DFT results

Co6BPb2 in P-62m | PET-OMat-S (machine-learned potential) | G$_H$: 16.62 GPa | VRH Young's modulus: 47.25 GPa | C$_{11}$: 119.8 GPa | C$_{12}$: 107.8 GPa | C$_{13}$: 78.17 GPa | C$_{33}$: 136.6 GPa
NbPd in P2/m | MACE-MPA-0 (machine-learned potential) | G$_H$: 55.24 GPa | VRH Young's modulus: 150.4 GPa | VRH Poisson's ratio: 0.361 | aggregate compressional wave velocity V$_P$: 5.013 km s⁻¹ | aggregate shear-wave velocity V$_S$: 2.336 km s⁻¹ | Debye temperature from elastic constants: 308.6 K
rhombohedral Al$_2$Co$_3$W$_3$ in R32 | EAM (force field) | G$_H$: 56.84 GPa | VRH Young's modulus: 154.1 GPa | C$_{11}$: 263.0 GPa | C$_{12}$: 144.9 GPa | C$_{13}$: 139.5 GPa | C$_{33}$: 229.2 GPa
monoclinic OsS$_2$I$_{12}$ in C2/m | rVV10 | G$_H$: 4.15 GPa | VRH Young's modulus: 11.25 GPa | VRH Poisson's ratio: 0.354
tetragonal B$_4$NPAs$_2$ in P-4m2 | MACE-MPA-0 (machine-learned potential) (remark: doubtful: it relaxed to a cell whose proportions differ from the given one's by over 8%) | G$_H$: 90.94 GPa | VRH Young's modulus: 232.3 GPa | C$_{11}$: 270.8 GPa | C$_{12}$: 72.92 GPa | C$_{13}$: 146.3 GPa | C$_{33}$: 332.8 GPa
NbMo5 in P-3m1 | PET-OMAD-S (machine-learned potential) | G$_H$: 85.20 GPa | VRH Young's modulus: 228.8 GPa | C$_{11}$: 349.8 GPa | C$_{12}$: 179.2 GPa | C$_{13}$: 198.1 GPa | C$_{33}$: 330.3 GPa
tetragonal NiTaGe in P4/nmm | SevenNet-0 (machine-learned potential) | G$_H$: 35.24 GPa | VRH Young's modulus: 99.43 GPa | relative energy E$_{rel}$ (reference: Pnma structure): 5.34 meV/atom | VRH Poisson's ratio: 0.411 | aggregate compressional wave velocity V$_P$: 4.414 km s⁻¹ | aggregate shear-wave velocity V$_S$: 1.719 km s⁻¹
rhombohedral Ti$_3$SbTe$_6$ in R-3 | PET-OMat-S (machine-learned potential) | G$_H$: 13.38 GPa | VRH Young's modulus: 35.38 GPa | C$_{11}$: 63.88 GPa | C$_{12}$: 19.32 GPa | C$_{13}$: 21.88 GPa | C$_{33}$: 46.39 GPa
AgCuCl6 in P312 | PET-MAD-S 1.6 (machine-learned potential) | G$_H$: 11.29 GPa | VRH Young's modulus: 30.83 GPa | C$_{11}$: 51.44 GPa | C$_{12}$: 32.46 GPa | C$_{13}$: 27.96 GPa | C$_{33}$: 66.25 GPa
cubic In$_4$Pt in Im-3m | PET-OMat-S (machine-learned potential) | G$_H$: 12.67 GPa | VRH Young's modulus: 35.54 GPa | C$_{11}$: 82.42 GPa | C$_{12}$: 50.01 GPa | C$_{44}$: 10.74 GPa | VRH Poisson's ratio: 0.403
SrAsP2 in P-1, on the lattice of BaAsP2 | PET-OMAD-S (machine-learned potential) | G$_H$: 18.10 GPa | VRH Young's modulus: 44.79 GPa | VRH Poisson's ratio: 0.238 | aggregate compressional wave velocity V$_P$: 3.755 km s⁻¹ | aggregate shear-wave velocity V$_S$: 2.203 km s⁻¹ | Debye temperature from elastic constants: 248.7 K
CoPt3Al2 in P4mm | MACE-MPA-0 (machine-learned potential) | G$_H$: 49.70 GPa | VRH Young's modulus: 136.1 GPa | C$_{11}$: 256.9 GPa | C$_{12}$: 117.6 GPa | C$_{13}$: 153.7 GPa | C$_{33}$: 198.9 GPa